DFT results

crystal & system & method & remark & initial-state contribution to the O 1s binding energy shift from the average over O atoms in the defect-free film [eV] & ΔEB(O 1s, initial state) with respect to the same site in the defect-free cell [eV] \\
\hline
a-InGaZnO₄ model prepared by cooling at 270 K/ps & O atom (bonded to 2 Ga and 1 Zn; 2.48 Å from the defect) at an O vacancy with one H 2.1 Å away (charge -1; as H on metal; the missing O was bonded to 1 Ga and 3 Zn; the metals nearest to the vacant site are Ga at 1.7 Å, Zn at 1.8 Å, Zn at 2.0 Å, Zn at 2.6 Å and Zn at 2.7 Å) & r²SCAN & not checked against measurements; a learned potential made the glass; it may ionize in a larger cell; metals trap two of the electrons, and in HSE06 such forms are almost never as stable as charge +1; includes a lasting rearrangement of the glass; without the cell's charged background, about 0.2 eV higher per unit of positive charge; with the core hole its sign may differ & -0.17 & 0.22 \\